DFT results

At the DFT-PBE level, the (110) surface of Sn (Fm-3m) (5.1 Å film) shows a mean distance to the nearest neighbour of 3.184 Å, a distance between the film's outermost nuclei of 3.106 Å and a shortest distance between two atoms of 3.106 Å.

According to r²SCAN+D3(BJ), a sheet of Mo4S5SeTe2 (Cm) (2 layers) has a theoretical smallest direct gap of 0.781 eV.